Simulation summary

crystal, space group, functional, result
O7 Ti1 V2, #205, r2SCAN, averaged Ti self-IFC 280 N/m; averaged V self-IFC 767 N/m; averaged O self-IFC 238 N/m
I-copper(I) tetrathiomolybdate, #121, r²SCAN+rVV10, averaged Cu self-IFC 105 N/m; averaged Mo self-IFC 483 N/m; averaged S self-IFC 168 N/m
Ti2AlC, R3m, r2SCAN, averaged Ti self-IFC 258 N/m; averaged Al self-IFC 84 N/m; averaged C self-IFC 271 N/m
Ni1 S5 Ta1, #63, r²SCAN+rVV10, averaged Ni self-IFC 233 N/m; averaged Ta self-IFC 329 N/m; averaged S self-IFC 135 N/m